Computed values

In<sub>2</sub>Al<sub>3</sub>GaN<sub>2</sub>As<sub>4</sub> (space group #1) by r2SCAN (remark: doubtful: it includes the strain energy of another functional's geometry) → energy of mixing from InAl2NAs2 and InGa2NAs2 in the Cm structure 2.590 meV/atom